First-principles data

formula  system  theory  result
the third transition state in the aqueous cleavage of the Ga-O bond of Ga(OH)2(H2O)-OSi(OH)3 (a cluster model of a silicate of Ga) by HF with H3O⁺  3 further explicit waters, etchant at 1 mol/L, its parts already together, a path on which the metal first binds the new group; at this point: Ga-O breaks  B3LYP-D4/C-PCM  imaginary frequency (absolute value) 64 1/cm
saddle point for the gas-phase Ti(CH₃O)₃Cl + CH₃OH → Ti(CH₃O)₄ + HCl protonolysis reaction  singlet path  ωB97X-D3(BJ)  imaginary frequency ν‡ (absolute value) 385 1/cm; Hirshfeld group charge Q of the atoms originating from the first reactant -0.07 e
transition state of the gas-phase ligand exchange Nb(N(CH3)2)5 + BH3 → NbH(N(CH3)2)4 + BH2N(CH3)2  singlet path, step 2 of 2  ωB97X-D3(BJ)  imaginary frequency ν‡ (absolute value) 139 1/cm; Hirshfeld group charge Q of the atoms originating from the first reactant 0.22 e
CrO₂Cl₂ + SiH₂Cl₂ → CrH(O)₂Cl + SiHCl₃ ligand-exchange transition state in the gas phase  singlet path  ωB97X-D3(BJ)  imaginary frequency ν‡ (absolute value) 118 1/cm; length of the additional Cr-Si bond between the two reactants 2.97 angstrom; Cr-Si Mayer bond order (extra bond between the reactants) 0.23; Hirshfeld group charge Q of the atoms originating from the first reactant -0.03 e
the transition state of the gas-phase ligand exchange Ti(CH3)Cl3 + Al(C2H5)3 → Ti(C2H5)Cl3 + Al(C2H5)2(CH3)  singlet path, step 1 of 2  ωB97X-D3(BJ)  imaginary frequency ν‡ (absolute value) 76 1/cm; Hirshfeld group charge Q of the atoms originating from the first reactant 0.05 e
transition state of the gas-phase silylation Ni(acac)2 + SiH2Cl2 → Ni(SiHCl2)(acac) + Hacac  triplet path; Hacac: acetylacetone (enol), acac: acetylacetonate  ωB97X-D3(BJ)  imaginary frequency ν‡ (absolute value) 1174 1/cm; length of the additional Ni-H bond between the two reactants 1.75 angstrom; Ni-H Mayer bond order (extra bond between the reactants) 0.20; Hirshfeld group charge Q of the atoms originating from the first reactant 0.10 e; Nα − Nβ on the first reactant fragment 1.84
transition state of the gas-phase abstraction Ti(N(CH3)2)2Cl2 + H → Ti(N(CH3)2)2Cl + HCl  doublet path  ωB97X-D3(BJ)  imaginary frequency ν‡ (absolute value) 2386 1/cm; length of the additional Ti-H bond between the two reactants 3.30 angstrom; Ti-H Mayer bond order (extra bond between the reactants) 0.19; Hirshfeld group charge Q of the atoms originating from the first reactant 0.00 e; Nα − Nβ on the first reactant fragment 0.57
transition state for gas-phase addition of N₂H₄ to RuOF₄ to form Ru(NH₂NH)(OH)F₄  triplet path  ωB97X-D3(BJ)  imaginary frequency ν‡ (absolute value) 132 1/cm; Hirshfeld group charge Q of the atoms originating from the first reactant -0.26 e; Nα − Nβ on the first reactant fragment 1.03
the transition state of the gas-phase addition MoOCl3 + Si2H6 → Mo(SiH3O)(SiH3)Cl3  doublet path  ωB97X-V  imaginary frequency ν‡ (absolute value) 335 1/cm; length of the additional Mo-Si bond between the two reactants 2.87 angstrom; Mo-Si Mayer bond order (extra bond between the reactants) 0.27; Hirshfeld group charge Q of the atoms originating from the first reactant -0.20 e; Nα − Nβ on the first reactant fragment 1.01